First-principles data

AgCu₂Sb (space group P-6m2, no. 187), at the lattice parameters of InCu₂Sb by GGA-PBEsol → near-Fermi-level density of states (DOS, window half-width ≈ 0.2 eV) 0.482 states/eV per atom, average Fermi velocity 8.177 10⁵ m/s, direction-averaged Drude plasma frequency 7.312 eV, in-plane Drude plasma frequency 7.275 eV, intraband plasma energy for polarisation parallel to the c axis 7.384 eV, orientation-averaged ρλ product 8.272 10⁻¹⁶ Ω m²
Zn₄S₃O (space group P-43m, no. 215) by LDA → energy of mixing ΔE_mix (reference states: ZnS and ZnO, both in space group F-43m) 72.93 meV atom⁻¹
Zr₂CN (space group P-3m1, no. 164) by GGA-PBEsol → formation energy -1.30 eV atom⁻¹
titanium monosilicide (space group Fm-3m, no. 225) by WC → near-Fermi-level density of states (DOS, window half-width ≈ 0.2 eV) 0.297 states/eV per atom, average Fermi velocity 3.499 10⁵ m/s, direction-averaged Drude plasma frequency 2.416 eV, orientation-averaged ρλ product 35.02 10⁻¹⁶ Ω m²